DFT results

r2SCAN run on low-density amorphous structure of InGaZnO4 at 4.75 grams per cubic centimetre, Zn atom (bonded to 3 O; 3.58 Å from the defect) at interstitial H (charge -1; as a hydroxyl; nearest metals Zn at 2.4 Å, In at 2.7 Å, In at 2.8 Å, Zn at 2.9 Å and In at 2.9 Å) (remark: not checked against measurements; a learned potential made the glass; metals trap two of the electrons, and in HSE06 such forms are almost never as stable as charge +1; includes a lasting rearrangement of the glass; without the cell's charged background, about 0.2 eV higher per unit of positive charge; with the core hole its sign may differ) finished: initial-state Zn 1s core-level binding energy shift relative to the Zn average in the defect-free film = 0.68 eV, initial-state Zn 1s core-level shift (CLS) from the same atom's binding energy in the pristine structure = 0.19 eV